First-principles data

* shorted BaTiO₃ FeCAP (P4mm phase, (001) orientation) with SrO-terminated SrMoO₃(001) on both sides, 17 cation planes thick, ending in TiO2, cubic perovskite SrMoO3 strained to fit the film, abrupt single-domain model, at the interface that the polarization points away from: r²SCAN+rVV10 (remark: not checked against measurements) areal density of contacts from the film's Ti to the electrode's O 6.4 per nm², shortest length of contacts from the film's Ti to the electrode's O 2.01 Å, mean length of contacts from the film's Ti to the electrode's O 2.01 Å, areal density of contacts from the film's O to the electrode's Sr 25.4 per nm², shortest length of contacts from the film's O to the electrode's Sr 2.65 Å, mean length of contacts from the film's O to the electrode's Sr 2.65 Å
* shorted PbTiO₃ FeCAP (P4mm phase, (001) orientation) with SrO-terminated SrRuO₃(001) on both sides, 17 cation planes thick, ending in TiO2, cubic perovskite SrRuO3 strained to fit the film, abrupt single-domain model, with Sn in place of all the outermost cations at its top interface, polarized toward the top interface, at the interface that the polarization points away from: r²SCAN+rVV10 (remark: not checked against measurements) areal density of contacts from the film's Ti to the electrode's O 6.6 per nm², shortest length of contacts from the film's Ti to the electrode's O 2.07 Å, mean length of contacts from the film's Ti to the electrode's O 2.07 Å, areal density of contacts from the film's O to the electrode's Sr 26.6 per nm², shortest length of contacts from the film's O to the electrode's Sr 2.64 Å, mean length of contacts from the film's O to the electrode's Sr 2.64 Å
* a shorted capacitor of tetragonal (P4mm) BaTiO3 (001) between SrO-ended SrRuO3(001) electrodes, 17 cation planes thick, ending in TiO2, at -0.6% biaxial strain, cubic perovskite SrRuO3 strained to fit the film, abrupt single-domain model, at the interface that the polarization points toward: r²SCAN+rVV10 (remark: not checked against measurements) areal density of contacts from the film's Ti to the electrode's O 6.4 per nm², shortest length of contacts from the film's Ti to the electrode's O 1.84 Å, mean length of contacts from the film's Ti to the electrode's O 1.84 Å, areal density of contacts from the film's O to the electrode's Sr 25.7 per nm², shortest length of contacts from the film's O to the electrode's Sr 2.81 Å, mean length of contacts from the film's O to the electrode's Sr 2.81 Å
* a shorted capacitor of tetragonal (P4mm) BaTiO3 (001) between SrO-ended SrIrO3(001) electrodes, 17 cation planes thick, ending in TiO2, cubic perovskite SrIrO3 strained to fit the film, abrupt single-domain model, at the interface that the polarization points away from: r²SCAN+rVV10 (remark: not checked against measurements) areal density of contacts from the film's Ti to the electrode's O 6.4 per nm², shortest length of contacts from the film's Ti to the electrode's O 1.99 Å, mean length of contacts from the film's Ti to the electrode's O 1.99 Å, areal density of contacts from the film's O to the electrode's Sr 25.4 per nm², shortest length of contacts from the film's O to the electrode's Sr 2.68 Å, mean length of contacts from the film's O to the electrode's Sr 2.68 Å